{"formula": "ScMnF5", "sg": "C2/c", "xc": "PBEsol", "remark": "doubtful", "harmonic average of the effective mass of holes over crystal directions [m₀]": 2.249}
{"formula": "Hf6Zn4InPb", "sg": "I4/mmm", "case": "+3% biaxial strain in the (001) plane, other dimensions held", "xc": "HSEsol", "computed Eg [eV]": 0.0}